Simulation summary

zinc-blende gallium arsenide, point defect Mn_{Ga}, charge -1, spin 5/2, about Td symmetry, nucleus: Ga with 4 As at 2.44 to 2.46 Å, 8.03 Å from the atom with the most spin, mean of 12 alike by HSE06 => spin-up minus spin-down electron count in the atom's Voronoi cell 0.002 electrons, l = 1 component of the spin population in the atom's PAW sphere 0.001 electrons
divanadium nitride (space group P-31m, trigonal), vacancy-mediated migration of Ir, V-site substitutional–vacancy pair, vacancy also on the V site by RPBE on r2SCAN geometries (remark: the same calculation in r2SCAN missed its lab check) => activation energy for diffusion with a frozen-in vacancy concentration 2.06 eV
amorphous In-Ga-Zn oxide (In:Ga:Zn = 2:3:1), In atom (bonded to 6 O at 2.13 to 2.29 Å), defect-free, quenched sample 6 by r2SCAN (remark: such values missed their lab check, which had only other elements; a learned potential made the glass) => QCC C_Q for In-115 97 MHz, asymmetry parameter η of the electric field gradient tensor 0.50
carbon (space group Fd-3m, cubic), Al on C's site at the Lomer edge dislocation, Burgers vector 1/2⟨110⟩, line along ⟨110⟩, glide plane (001), core structure: 5/7 ring, one defect per 10.1 Å of line by r2SCAN (remark: not checked against measurements; the crystal between the cell's cores is strongly sheared) => Fermi level above the bulk VBM at which the defect at the core changes between charge states 0 and -1 0.64 eV, 0/-1 charge-state transition energy in the bulk crystal, away from the dislocation, referenced to the bulk valence band edge 0.64 eV
amorphous-phase In2O3, O atom (bonded to 4 In at 2.12 to 2.17 Å), pristine, quenched model 6 by HSE06 on r2SCAN geometries (remark: such values missed their lab check; a learned potential made the glass; the sign means little, as η is near 1) => ¹⁷O QCC (C_Q) 1.86 MHz
WF6 on fluorinated cubic bixbyite Y2O3(111) at 9.3 F nm⁻², molecular adsorbate, areal density 0.52 nm⁻² by RPBE-D3//r2SCAN+rVV10 (remark: not checked against measurements; one of several forms of this termination) => energy of adsorption, negative when adsorption is favorable -1.16 eV
initially bare W(110), then modified (added F: 4.7 per nm²), recoil ejection of W from the surface, kick along the outward normal to the W atom, which has 10 W-W and 1 W-F bonds to the surface and lies 1.59 Å below the highest atom, 0.85 nm² cell at 0 K, one trajectory after a recoil of 11.67 eV by r2SCAN molecular dynamics => restoring force on the tungsten atom at t = 157.01 fs 0.97 eV/Å, restoring force on the tungsten atom at t = 199.51 fs 0.73 eV/Å, restoring force on the tungsten atom at t = 245.27 fs 0.32 eV/Å
HfSiO4 (space group I41/amd), B on Si's site, net spin 1 μB at charge 0 and 0 μB at charge -1 by r2SCAN => ΔQ (0/-1) 2.08 amu^½ Å, maximum ionic displacement between the 0 and -1 charge states 0.06 Å